According to HSE06 ΔSCF on r2SCAN+rVV10 geometries, an Al atom (bonded to 3 N, and to O of the surface) of intact adsorbed Al(NMe2)3 on Si(100)-(2×1), with one OH and one H on each dimer, and every OH on the same side of the row (coverage 0.85 per nm²) (remark: not checked against measurements; the surface is metastable, as it has a lower form; at best metastable, as a reacted form is lower) has a core-level Al 2p3/2 binding-energy shift (relative to Al bonded to 3 N in gaseous Al(NMe2)3) of -1.27 eV.
According to HSE06 ΔSCF on r2SCAN+rVV10 geometries, a surface Al atom (bonded to 3 N; 2.0 Å below the adsorbate-free surface's top heavy atom) beside intact adsorbed acetylacetone (enol) on AlN(0001) with 0.75 F per top-layer Al atom (coverage = 1.00/nm2) (remark: its lab check passed, but had no case like this; the slab has an unscreened polarization field; the slab's own field lowers the top's lines by roughly 0.55 eV against the substrate's; a bond of the surface opens) has a core-level Al 2p3/2 binding-energy shift (relative to the substrate's own line) of 0.75 eV.
At the r2SCAN ΔSCF on r2SCAN+rVV10 geometries level, a surface Al atom (bonded to 5 O; 1.4 Å below the adsorbate-free surface's top heavy atom) beside intact adsorbed NbCl5 on hydroxylated α-Al2O3(0001), with 15.3 bridging OH per nm² (coverage 0.73 per nm²) (remark: its lab check passed, but had no case like this; a bond of the surface opens) shows a core-level Al 2p3/2 binding-energy shift (relative to the substrate's own line) of 0.43 eV, an initial-state part of the Al 2p3/2 shift (relative to the substrate's own line) of 0.30 eV and a final-state (screening) part of the Al 2p3/2 shift (relative to the substrate's own line) of 0.13 eV.
At the HSE06 ΔSCF on r2SCAN+rVV10 geometries level, an Al atom (in C2H6Al; bonded to 2 C, and to 2 O of the surface) of reacted AlMe3 (split into C2H6Al (on O) and C2H6 (with CH3 from the slab, with no bond to the surface)) on (101) face of alpha-cristobalite (SiO2) bearing 4.9 OCH3 groups per square nanometer (coverage = 0.61/nm2) (remark: not checked against measurements; other products may be lower) shows a core-level Al 2p3/2 binding-energy shift (relative to Al bonded to 3 C in gaseous AlMe3) of -1.55 eV.
According to PBEsol ΔSCF on r2SCAN+rVV10 geometries, an Al atom (bonded to 3 C, and to O of the surface) of intact adsorbed AlMe3 on amorphous Si2N2O with 1.7 NH2, 3.4 OH and 3.4 NH per nm² (coverage 0.85 per nm²) (remark: not checked against measurements; one small patch, and a learned potential made the glass; the surface is metastable, as it has a lower form) has a core-level Al 2p3/2 binding-energy shift (relative to Al bonded to 3 C in gaseous AlMe3) of -2.22 eV.
At the HSE06 ΔSCF on r2SCAN+rVV10 geometries level, an Al atom (bonded to O and 2 C, and to F of the surface) of intact adsorbed AlMe2(OiPr) on monoclinic HfO2 (-111) surface after fluorination (18.3 × 10¹⁴ F atoms/cm²) (coverage = 0.76/nm2) (remark: not checked against measurements; the surface is metastable, as it has a lower form; a bond of the surface opens) shows a core-level Al 2p3/2 binding-energy shift (relative to Al bonded to O and 2 C in gaseous AlMe2(OiPr)) of 0.89 eV.
At the RPBE ΔSCF on r2SCAN+rVV10 geometries level, an Al atom (in C4H10AlO; bonded to O and C, and to 2 N of the surface) of the adsorbed product of the step N-H* + AlMe2(OiPr) → N-AlMe(OiPr)* + CH4 on fully NH-covered TiN(111), with NH on the N sites that continue the bulk lattice (coverage = 1.08/nm2) (remark: not checked against measurements; an idealized termination; the product may have lower forms; the hole is probably overscreened in this small cell) shows a core-level Al 2p3/2 binding-energy shift (relative to Al bonded to O and 2 C in gaseous AlMe2(OiPr), after adding the adsorbate-free surface's work function) of -3.62 eV.